First-principles data

We ran DFT-r2SCAN on La3GdO6 (space group P-3m1) and found that its volumetric mass density is 7.00 g/cm³, its decomposition energy (negative if stable) is 19 meV atom⁻¹ and its E_coh is 6.96 eV atom⁻¹.
We ran DFT-r2SCAN on RbLiS (space group P4/nmm) and found that its volumetric mass density is 2.92 g/cm³, its decomposition energy (negative if stable) is -29 meV atom⁻¹ and its E_coh is 3.15 eV atom⁻¹.
As measured, SiO2 (P3121) has a density of 2.6 g/cm³ (quartz, 293 K) and a cohesive energy of 434 kcal/mol, or 6.27 eV per atom (quartz). We ran DFT-r2SCAN on quartz (SiO2) (space group P3_121) and found that its volumetric mass density is 2.63 g/cm³, its decomposition energy (negative if stable) is -390 meV atom⁻¹ and its E_coh is 6.47 eV atom⁻¹.
We ran DFT-r2SCAN on Cu2ZnTiS4 (space group Pma2) and found that its volumetric mass density is 3.69 g/cm³, its decomposition energy (negative if stable) is 39 meV atom⁻¹ and its E_coh is 4.12 eV atom⁻¹.